DFT results

When a single Co adatom on uncoated ZrN(100) is calculated with r²SCAN+rVV10 (remark: the program warned about an electronic state), the adatom–Zr bond length (shortest) at the lowest-barrier diffusion transition state is 2.74 Å, the hTS of the easiest hop (zero at the clean surface's outermost atom) is 2.17 Å, the QTAIM (Bader) charge at the saddle point of the lowest-barrier hop is -0.44 e and the abs(μ_spin) on the adatom (Hirshfeld, easiest-hop saddle) is 2.22 μ_B.